First-principles data

formula & space group & theory & result & experimental value \\
\hline
ScBe2C2 & I4/mmm & r2SCAN & net magnetization 0.00 μ_B/atom & - \\
rock-salt LaSe & Fm-3m & PBEsol & electrical resistivity of a square nanowire 8 nm wide at room temperature 29.3 uOhm cm & - \\
PtZn2 & P4/mmm, No. 123 & PBEsol & electrical resistivity of a square nanowire 8 nm wide at room temperature 13.5 uOhm cm & - \\
CaCd2P2 & P-3m1 & HSE06 with spin-orbit coupling & HSE06 direct–fundamental gap difference including SOC 0.00 eV; spin–orbit lowering of the HSE06 gap E_g 0.02 eV & - \\
K2PoI6 & Fm-3m, No. 225 & r2SCAN+rVV10 & ρ_calc 4.40 g/cm^3; energy relative to competing phases 51 meV per atom; cohesive energy (E_coh) 2.32 eV atom⁻¹ & - \\
CsAgP2O6 & C2, No. 5 & r2SCAN & ρ_calc 3.69 g/cm^3; energy relative to competing phases 22 meV per atom; cohesive energy (E_coh) 4.80 eV atom⁻¹ & - \\
Rb2UTiO6 & R3m, No. 160 & r2SCAN, of the electrons alone, at long wavelengths & refractive index 2.394; refractive index anisotropy (Δn) 0.023 & - \\
Mg2SnS4 & Cmmm, No. 65 & r2SCAN & ρ_calc 3.42 g/cm^3; energy relative to competing phases -5 meV per atom; cohesive energy (E_coh) 3.82 eV atom⁻¹ & Mg2SnS4 (orthorhombic, Pnma): density = 3.237 g/cm³ (single crystal, calculated from X-ray cell) \\